α-cristobalite SiO<sub>2</sub>(101) surface with 4.9 single silanol groups per nm², band of the O-H stretch of OH bonded to Zr (the 2nd highest in wavenumber of 3 such; one mode per cell) at the reacting site before the step Zr-O-H* + Hf(NMe2)4 → Zr-O-Hf(NMe2)3* + HNMe2 (earlier: ZrCl4 binds at O-H and loses Cl as HCl, then H2O replaces the grafted group's Cl with OH, releasing HCl (three times)), cell covering 1.6 square nanometres / DFT (PBEsol) (remark: not checked against measurements) / integrated IR absorption intensity per cell, polarised along the surface normal: 0.7 km/mol
borosilicate glass with four B to 15 Si (modelled as Si30B8O72), reaction B-O + HCl → B-Cl + H-O of one molecule with one B-O bond, at one 1.36 Å bond picked as typical, with the attacked B bonded to 3 O, and the leaving O to 1 B and 1 Si at an angle of 143° to the bond, with the molecule beside it, before it reacts / r2SCAN+rVV10 (remark: the glass is a bond-switching model) / q<sub>Bader</sub>(attacked B): 2.44 e / AIM charge on the departing oxygen atom: -1.64 e / net Bader charge on the reacting molecule's Cl: -0.32 e / Bader charge on the transferred H atom: 0.33 e
Si(110) (rest of the surface covered with H), reaction Ge2H5* + H* → GeH2* + GeH4(g) (elimination from an adsorbed fragment; the group's GeH3 leaves with the other site's H, and its Ge atom bonds to that site) at two bonded surface atoms (Si-Ge2H5 and Si-H), calculated in a cell of 1.25 square nanometers / r2SCAN+rVV10 / new Ge-Si bond length in the product: 2.39 Å
Si<sub>2</sub>H<sub>6</sub>* → SiH<sub>3</sub>SiH<sub>2</sub>* + H* on TaSi<sub>2</sub>(10-12), Si-terminated, 7.9 CH<sub>3</sub> nm⁻² precoverage, 1.53 nm² of surface per periodic cell / harmonic transition-state theory on r2SCAN+rVV10//rev-vdW-DF2 (remark: the same calculation in rev-vdW-DF2 missed its lab check on clean surfaces' barriers; the layer has a lower arrangement that the search missed; the layer rearranges into a higher form than its reference, and a lower one may exist; the barrier may be too low, as DFT didn't follow the whole path; any barrier to entering the layer is left out) / log10(reaction probability per collision from the gas) at 300 °C, site blocking by the layer ignored: -3.0
hydroxylated anatase TiO<sub>2</sub>(001) at a terminal OH coverage of 4.7 nm⁻², surface O atom (bonded to H and Ti, and to Ti of the adsorbate; 0.4 Å above the adsorbate-free surface's top heavy atom) beside the adsorbed product of the step O-H* + Ti(OMe)4 → O-Ti(OMe)3* + MeOH, adsorbed at a surface density of 0.78 × 10¹⁴ per cm² / HSE06 ΔSCF on r2SCAN+rVV10 geometries (remark: its lab check passed, but had no case like this; the real surface's full reconstruction is left out; the product may have lower forms) / O 1s core ionization energy (relative to the vacuum level of the surface with no adsorbate, calibrated using one experimental peak): 537.81 eV / O 1s binding energy shift relative to the substrate peak: 2.05 eV
bare (0001)-oriented cobalt surface, ordered monolayer of the carboxylic acid C7HF5O2 (R-COOH → RCOO* + ½ H2, R = pentafluorophenyl), Γ = 3.81 molecules nm⁻², 2/cell / BEEF-vdW on rev-vdW-DF2 geometries (remark: not checked against measurements; uncertain by about 0.2 μB) / change in spin moment of the ferromagnetic slab upon adsorption: 0.0 μB per molecule
TiN(001)/m-HfO<sub>2</sub>(010)/TiN(001) stack with 7.5 extra O atoms per nm², added O atom (bonded to 4 Ti at 1.98 to 2.27 Å; 0.3 Å into the electrode from the electrode's outer plane) at interstitial O (0.3 Å into the electrode from the electrode's outer plane) in a stack / PBEsol ΔSCF on r2SCAN geometries (remark: atoms' shifts narrowly missed their lab check; one small model of the interface; includes a wider rearrangement of the stack; atoms move off their sites; the shift's zero is unsure by a few tenths of an eV; includes this model's interface dipole) / O 1s CLS vs. the average BE 3–5.5 Å from the metal in defect-free m-HfO<sub>2</sub>(010): -0.24 eV / O 1s core-level shift in the initial-state approximation, referenced to the average over sites 3–5.5 Å from the metal in defect-free m-HfO<sub>2</sub>(010): 0.67 eV / final-state binding-energy shift ΔE<sub>final</sub> of O 1s w.r.t. the site average in pristine m-HfO<sub>2</sub>(010) at a distance of 3 to 5.5 Å from the metal: -0.91 eV
amorphous In-Ga mixed oxide with a molar In-to-Ga ratio of 1:1, In atom (bonded to 6 O; to 5 O without the defect; 2.55 Å from the defect) at interstitial H (charge -1; as a hydroxyl; nearest metals Ga at 2.4 Å, In at 2.5 Å, In at 2.6 Å, Ga at 2.6 Å and Ga at 2.8 Å) / HSE06 on r2SCAN geometries (remark: such values missed their lab check, which had only other elements; a learned potential made the glass; it may ionize in a larger cell; metals trap two of the electrons, and in HSE06 such forms are almost never as stable as charge +1; includes a lasting rearrangement of the glass) / indium-115 quadrupolar coupling C_Q: 175 MHz
CH<sub>3</sub>CHCH* → CH<sub>3</sub>CCH* + H* on the Al-terminated Ni<sub>2</sub>Al<sub>3</sub>(10-11) surface / optB88-vdW//rev-vdW-DF2 (remark: not checked against measurements) / energy of reaction with all species adsorbed separately: -0.39 eV
BN (space group No. 216), pair made of a substitutional carbon impurity at the boron site and a substitutional oxygen impurity at the nitrogen site (C<sub>B</sub>–O<sub>N</sub>), charge -1, Cs symmetry, atom: the defect's O, with 3 B as neighbours / DFT (r2SCAN) / on-site force constant along the stiffest axis (all other atoms fixed): 39.6 eV/Å² / middle eigenvalue of the on-site force-constant matrix with all other atoms held fixed: 38.7 eV/Å² / on-site force constant along the softest direction (all other atoms fixed): 15.7 eV/Å²
the gas-phase abstraction Sn(CH3)4 + Cl → Sn(CH2)(CH3)3 + HCl / r2SCAN-D4//ωB97X-D3(BJ) / ΔH<sub>rxn</sub> at 298 K: -18.1 kJ mol⁻¹
one O atom on free-standing graphene with a four-atom hole (one C and its three neighbours) whose 6 rim atoms each carry one H / RPBE-D3(0) on r2SCAN+rVV10 geometries (remark: barely checked against measurements) / binding energy E<sub>b</sub> at the lowest-energy site (with respect to the isolated atom, positive for binding): 4.67 eV / deepest-site energy referenced to half the gas-phase O<sub>2</sub> energy, negative if favorable: -1.79 eV / energy of the deepest site relative to adsorption on the pristine sheet: -2.85 eV
fluorine-terminated bixbyite-type Y<sub>2</sub>O<sub>3</sub>(111) with a F surface density of 3.1 nm⁻², ligand transfer F* + AlCl(CH3)2 → CH3* + AlFCl(CH3), which hands CH3 to a top Y atom (originally bonded to 3 O and 3 F), simulation cell with a 1.94 nm² cross-section parallel to the surface / ωB97M-V//r2SCAN+rVV10 (remark: r2SCAN+rVV10 missed its lab check on barriers; no saddle was found; the ligand ends on another atom; the reagent may bind far more strongly at the surface's O) / barrier height measured from the adsorbed state: 3.19 eV
uncovered monoclinic ZrO<sub>2</sub> (-111), reaction Zr(OCH3)4* + 4 H* (on O) → Zr vacancy holding 4 H + Zr(OCH3)4(g) at a top Zr atom (originally bonded to 6 O), simulation cell with a 1.33 nm² cross-section parallel to the surface / HSE06-D3(BJ)//r2SCAN+rVV10 (remark: not checked against measurements; a state may be metastable) / energy to desorb the etch product: 4.68 eV
the reaction H2* + Cl* → HCl* + H* on Ru/Si-terminated CsCl-type RuSi(110) precovered with 8.2 Cl per nm², 0.97 nm² cell / rev-vdW-DF2 (remark: this method missed its lab check on clean surfaces' barriers; the layer has a lower arrangement that the search missed; the surface itself rearranges; the layer rearranges into a higher form than its reference, and a lower one may exist; the search may have missed a lower arrangement of the layer; it binds differently on the clean surface) / transition-state destabilisation relative to the clean surface, both energies referenced to the gas (positive = less stable): 1.07 eV
(001)-oriented polar orthorhombic Hf<sub>0.5</sub>Zr<sub>0.5</sub>O<sub>2</sub> (space group Pca2_1) between short-circuited titanium-terminated TiN(111) electrodes, 8 cation planes thick, ordered alloy, rock-salt TiN strained to fit the film, abrupt single-domain model, polarization counted from cubic fluorite, with 1/2 F added for each outermost cation at its top interface / r2SCAN+rVV10 (remark: not checked against measurements; sensitive to spin; such voltages were far off in lab checks, mostly with the wrong sign) / built-in voltage V<sub>bi</sub> (top minus bottom electron barrier, D = 0): 0.06 V
MoF<sub>6</sub> on unpassivated, bare Ni(111), adsorbed as the whole molecule, 1.20 per square nanometre / r2SCAN+rVV10 / net Bader charge of the adsorbate: -0.99 e / ΔWF on adsorption: 0.96 eV / magnitude of the net Hirshfeld spin moment on the adsorbate: 1.11 μ_B
the reaction MoHCp(CO)* → MoH(Cp)* + CO* on Mo(110) / harmonic transition-state theory on rev-vdW-DF2 (remark: this method missed its lab check on barriers; an adsorbate's ring lies on the surface, and has nearly left its metal; only an estimate, as no saddle converged) / log10 of the reverse reaction rate per site in s⁻¹ at unit coverages and 300 °C: 9.3
amorphous In-Ga-Zn oxide (In:Ga:Zn = 2:3:1), O atom (neighbours Ga at 1.89 Å (which has 4 O), Ga at 1.97 Å (4 O), In at 2.20 Å (5 O); 1.97 Å from the defect) at an O vacancy (charge +2; the missing O was bonded to 1 In and 2 Ga; nearest metals Ga at 2.0 Å, In at 2.0 Å, Ga at 3.0 Å, Ga at 3.1 Å and Ga at 3.5 Å), 1 eV broadening, energy scale calibrated to ZnO's measured peak / LAK with a full core hole on r2SCAN geometries (remark: not checked against measurements; a learned potential made the glass) / peak absorption cross section at the oxygen K edge (1st peak out of 4): 1.17 Mb / O K-edge XAS peak cross-section (peak 2 of 4): 0.66 Mb / σ<sub>peak</sub> (O K-edge XAS, peak 3 of 4): 0.56 Mb / σ<sub>peak</sub> (O K-edge, peak 4 of 4): 0.47 Mb
adsorbed CH<sub>3</sub>CH<sub>2</sub>OH on Rh(111) with preadsorbed PF<sub>3</sub> at 3.0 per nm², 1.01 nm² of surface per periodic cell / optB88-vdW//rev-vdW-DF2 (remark: the same calculation in rev-vdW-DF2 missed its lab check on clean surfaces) / ΔE<sub>ads</sub> (negative for stable adsorption): -0.98 eV / shift in adsorption energy vs. the clean surface (positive if weaker): -0.17 eV
amorphous In-Zn mixed oxide with a molar In-to-Zn ratio of 2:1, In atom (bonded to 5 O; 2.71 Å from the defect) at interstitial H (charge -1; as H on metal; nearest metals Zn at 1.6 Å, Zn at 2.4 Å, In at 2.7 Å, In at 3.3 Å and In at 3.4 Å) / DFT (r2SCAN) (remark: not checked against measurements; a learned potential made the glass; usually not the lowest form at this charge; without the cell's charged background, about 0.2 eV higher per unit of positive charge; with the core hole its sign may differ) / initial-state ΔBE(In 1s) vs. the In mean in the defect-free film: -0.07 eV / defect-induced initial-state shift in the In 1s binding energy of the same atom: -0.08 eV
P substituting for Si at the (101) twin boundary in C54 TiSi2, most stable site, one solute atom per 0.80 nm², with a the shortest axis and c the longest / DFT (r2SCAN) / r<sub>min</sub>(P–Ti) measured from the solute: 2.48 Å / r<sub>min</sub>(P–Si) measured from the solute: 2.52 Å / P solute charge from Bader analysis: -1.21 e / volume of the Voronoi polyhedron around the P solute: 13.6 Å³
HfO<sub>2</sub>(-111) (monoclinic, clean surface), surface Hf atom (bonded to 6 O, and to F of the adsorbate; 0.9 Å below the adsorbate-free surface's top heavy atom) beside intact adsorbed ClF3, adsorbed at a surface density of 0.76 × 10¹⁴ per cm² / HSE06 ΔSCF on r2SCAN+rVV10 geometries (remark: its lab check passed, but had no case like this; at best metastable, as a reacted form is lower; less sure for a transition metal in a compound) / Hf 4f7/2 binding energy shift relative to the substrate peak: -0.02 eV
antiferrodistortive SrTiO<sub>3</sub>, substitutional platinum impurity at the titanium site (Pt<sub>Ti</sub>), total magnetic moment 1 μB for q = +1 and 0 μB for q = 0 / hybrid DFT (HSE06) (remark: depends on the cell's size; may include a distortion of the host itself; such values missed their lab check) / PL FWHM (0 K, electron capture, initial charge +1): 0.54 eV
first intermediate in the aqueous oxidation of the Si-P bond of SiH2(OH)-PH2 (a cluster model of phosphorus-doped silicon) by H2SO5, 3 further explicit waters, etchant at 1 mol/L, its parts already together, multistep oxidation; at this point: with the bond whole after the oxidant has split / B3LYP-D4/C-PCM / length of the Si–P bond to the leaving group: 2.314 Å
ZrSiO4 (space group I41/amd), P on Si's site next to a vacancy of O, charge 0, spin 1/2, about Cs symmetry, nucleus: Zr with 7 O at 2.12 to 2.28 Å, 3.67 Å from the atom with the most spin / PBEsol on HSE06 geometries (remark: hardly checked against measurements for such a metal; the orbital term is left out, and may be large; the isotropic part lacks core polarization) / ⁹¹Zr anisotropic hyperfine coupling constant b (A∥ = a + 2b): 7.52 MHz
HBr adsorbed on the clean m-WO<sub>3</sub>(001) surface, coverage 0.92 per nm², reacted: split into Br (on W) and H (on O), 1 Br-H bond opened / RPBE-D3//r2SCAN+rVV10 (remark: not checked against measurements; other products may be lower) / adsorption energy of the reacted state relative to the gas-phase molecule (negative if exothermic): -0.16 eV
amorphous Ga-Zn mixed oxide with a molar Ga-to-Zn ratio of 1:5, Zn atom (bonded to 4 O; 2.45 Å from the defect) at interstitial H (charge -1; as a hydroxyl; nearest metals Zn at 2.3 Å, Zn at 2.3 Å, Zn at 2.4 Å, Zn at 2.4 Å and Zn at 2.5 Å) / LAK on r2SCAN geometries (remark: such values missed their lab check; a learned potential made the glass; it may ionize in a larger cell; metals trap two of the electrons, and in HSE06 such forms are almost never as stable as charge +1; includes a lasting rearrangement of the glass) / ⁶⁷Zn NMR quadrupolar coupling parameter C_Q: 11.9 MHz
aqueous-phase Si–O bond cleavage by H2O in a Si(CH<sub>3</sub>)(OH)<sub>2</sub>-OSiH<sub>3</sub> cluster model of low-k organosilicate glass, no further explicit waters, etchant at 1 mol/L, associative path / PBE0-D3(BJ)/SMD//B3LYP-D4 (remark: this method missed its lab check) / Gibbs free energy barrier at 25 °C (largest rise from the reactants or any preceding minimum): 148.3 kJ mol⁻¹ / lg(k/s⁻¹) per bond from Eyring theory in pure H2O at 25 °C: -13.2
MgZnSe2 (space group P-4m2), Cu on Zn's site, an ordered alloy / hybrid DFT (HSE06) (remark: a charge may not be stable; this method missed its lab check) / most positive thermodynamically stable charge state: 1 e
the aqueous reaction HOCl + H15FOSi10 (SMILES O[Si]1(F)[SiH]2[SiH2][SiH]3[SiH2][SiH]([SiH2]2)[SiH2][SiH]1[SiH2]3) → HCl + H15FO2Si10 (SMILES O[Si]1(F)O[SiH]2[SiH2][SiH]3[SiH2][SiH]([SiH2]2)[SiH2][SiH]1[SiH2]3), undissociated molecules at 1 mol/L in pure water, no explicit solvent / LC-ωPBE-D3(BJ)/SMD//B3LYP-D4 (remark: checked against only a few measurements) / Gibbs free energy of reaction at 25 °C: -425.0 kJ mol⁻¹
reaction Al(dmap)(CH3)2* → Al(dmap)(CH3)* + CH3* on Al/Cu-terminated θ-CuAl2(101), dmap: 1-dimethylamino-2-propoxide / optB88-vdW//rev-vdW-DF2 (remark: the same calculation in rev-vdW-DF2 missed its lab check; the surface itself rearranges) / forward activation barrier from the adsorbed reactant: 0.62 eV / TS energy vs. gas-phase reactant: -0.98 eV